r²SCAN+rVV10 gives RbCuAuBr₆ in P1 a site moments (Cu) of 0.48 μB. r²SCAN shifted to the HSE06 gap gives Ra₂CePdO₆ in Fm3̄m a refractive index at long wavelengths of 2.43, an electronic permittivity of 5.92, a refractive index at 589 nm of 2.59, a Abbe number of 11, an onset of direct absorption at 1 per μm of 3.24 eV and a computed onset above band gap of 0.07 eV. r²SCAN shifted to the HSE06 gap predicts that AgCoS₂ in R3m has a refractive index at long wavelengths of 3.37, an electronic permittivity of 11.4, a refractive index at 589 nm of 4.78, a birefringence at long wavelengths of 0.034, a birefringence at 589 nm of 0.431 and an onset of direct absorption at 1 per μm of 2.12 eV. r²SCAN predicts that CaSc4Al5 in P4/mmm has a states at the Fermi level per eV per atom of its element (Ca 3d) of 0.33, a states at the Fermi level per eV per atom of its element (Sc 3d) of 0.66 and a states at the Fermi level per eV per atom of its element (Al 3p) of 0.16. r²SCAN gives ScRuPdGa in F4̄3m a colour CIELAB (L*) of 72, a colour CIELAB (a*) of 3, a colour CIELAB (b*) of -2 and a colour CIELAB (C*) of 4. r²SCAN+rVV10 gives AuSBr in P2₁/c a quadrupole coupling size (Br) of 359 MHz and a highest NQR line (Br) of 180 MHz. r²SCAN predicts that Ni₅Pt in P6̄2m has a permittivity at 633 nm (ε1) of -15 and a permittivity at 633 nm (ε2) of 22. r²SCAN gives DyGa in Cmcm a nearest neighbours (Ga–Ga) of 2.59 Å and a nearest neighbours (Dy–Ga) of 3.04 Å.